[PBEsol+D3(BJ)] Sn2CaGe2O9 [C2, no. 5] (remark: doubtful: it includes the strain energy of another functional's geometry): ΔE_mix vs. C2 CaGe4O9 and C2 CaSn4O9 = 36.36 meV/atom
[HSE06 hybrid DFT] NiMgCaGe2 [I-4m2, no. 119], Zr_Ca center, 1 in 5: substitutional energy = -0.11 eV
[DFT (PBEsol)] Zn2Ti3O [P4132, no. 213], Cu_Zn center, 1 in 8: electronic density of states near the Fermi level (within about 0.4 eV) = 0.831 states/eV per atom
[DFT (PBEsol)] In8PAs3Sb4 [Pm], neutral As-on-In antisite (site 8 of 8), 32-atom cell, from the pure elements: formation energy = 1.42 eV
[rVV10] WSTe [Imm2], sheet, 1 layer: electron affinity (EA) = 3.89 eV
[DFT-LDA] MoGe2O6 [C2/c, no. 15] (remark: doubtful: the run may have ended in a false, metastable or unconverged electronic or spin state): electronic density of states near the Fermi level (within about 0.4 eV) = 0.657 states/eV per atom, largest on-site spin moment = 0.001 μB
[DFT-LDA] Cs4Cl3Br [I4/mmm], neutral Cl-on-Br antisite, 32-atom cell, from the pure elements (remark: doubtful: it includes the strain energy of another functional's geometry): formation energy = -0.22 eV
[PET-OMat-S (machine-learned potential)] Ir12Ni3Ru [Immm]: B_0 = 305 GPa
[DFT (PBEsol)] chalcopyrite CdGeP2 [I-42d], As substituting for P, 1 in 16: substitutional energy = 0.13 eV
[mBEEF] Zn2Hg2S3Se [Pm, no. 6], V_Zn^0 center (next to 3 S and 1 Se), 32-atom cell (remark: doubtful): total spin moment per cell = 0.154 μB, largest on-site spin moment = 0.058 μB
[r2SCAN meta-GGA] TiNiSi-type AlPdY, N_i^0 center, 24-atom cell: electronic density of states near the Fermi level (within about 0.4 eV) = 0.440 states/eV per atom
[r2SCAN meta-GGA] CuAuYMg, (110) surface slab, about 7 Å thick, with Li for the outermost Au: E_vac − E_F = 3.03 eV
[BLYP] TaRu3B [Pm-3m]: electronic density of states near the Fermi level (within about 0.4 eV) = 0.326 states/eV per atom
[MACE-MPA-0 (machine-learned potential)] Mn3TiLa2B4 [C222, no. 21]: arithmetic mean of the Voigt and Reuss shear moduli = 39.89 GPa, polycrystalline Young's modulus (Hill) = 104.9 GPa, max. Γ phonon freq. (computed cell) = 507.4 cm⁻¹, ν_VRH = 0.315, polycrystalline longitudinal sound velocity = 4.882 km/s, v_t (polycrystal) = 2.539 km/s
[r²SCAN+D3(BJ)] CaLaGeSn [C2, no. 5]: electronic density of states near the Fermi level (within about 0.4 eV) = 0.558 states/eV per atom
[HSE06 hybrid DFT] Ga3CuEu(100) surface [I4mm, no. 107], 8.4 Å film (remark: not the ground state): largest on-site spin moment = 6.995 μB
[HSE06 hybrid DFT] TaVMo6 [P4/mmm]: electronic density of states near the Fermi level (within about 0.4 eV) = 0.406 states/eV per atom
[DFT (PBEsol)] AlK3O3 [C2/m, no. 12], V_Al^0 center, 28-atom cell: total spin moment per cell = 3 μB, largest on-site spin moment = 0.810 μB
[BEEF-vdW] Sc4Cu2GaAl [R-3m], Si substituting for Al, 1 in 4: electronic density of states near the Fermi level (within about 0.4 eV) = 0.747 states/eV per atom
[HSE06+D3] PtSn2Se2S4 [Cm, no. 8]: calculated E_gap = 1.65 eV
[DFT-LDA] Y2MgTe4(010) surface [C2/m, no. 12], 6.4 Å film: electron affinity (EA) = 4.06 eV
[HSE12] In2Po5 [C2/m, no. 12], isolated sheet, 2 layers: electron affinity (EA) = 3.75 eV
[revPBE0] FeBaS2O8 [P-3, no. 147], V_O^0 center (3-fold site), 36-atom cell (remark: doubtful): calculated width of the largest electronic gap close to E_F = 4.698 eV
[HSE12+SOC] PdZrGe(001) surface [Pnma, no. 62], 11.5 Å film: calculated E_gap = 0.00 eV
[MS-B86bl] RhTa5(110) surface [P4/mmm, no. 123], 9.2 Å film: electronic density of states near the Fermi level (within about 0.2 eV) = 1.004 states/eV per atom
[PET-MAD-S 1.6 (machine-learned potential)] Ga2In3PSb4 [Imm2, no. 44]: volume per atom = 30.5 Å³ per atom
[MS1] Zn2CuTa(110) surface [P4/mmm, no. 123], 3.9 Å film: E_vac − E_F = 4.20 eV
[v2-sregTM] Cd2Ca(10-10) surface [P63/mmc, no. 194], 10.3 Å film: electronic density of states near the Fermi level (within about 0.2 eV) = 0.632 states/eV per atom
[v2-sregTM] Nb2HfSnS8 [P2/m, no. 10], Sn_S^0 center (next to 1 Nb and 2 Sn), 24-atom cell: electronic density of states near the Fermi level (within about 0.4 eV) = 0.364 states/eV per atom
[r²SCAN+D3(BJ)-ATM] Ga2Zn2Y [P4/nmm, no. 129], Ga_Zn^0 center (4-fold site), 30-atom cell: electronic density of states near the Fermi level (within about 0.4 eV) = 0.222 states/eV per atom
[DFT (PBEsol)] Lu5Sc3C6 [P1] (remark: doubtful): average electron effective mass = 0.11 m0
[r2SCAN meta-GGA] Co3Ti7 [P63mc, no. 186], Ti_i^0 center, 40-atom cell, Ti-rich: formation energy = 1.27 eV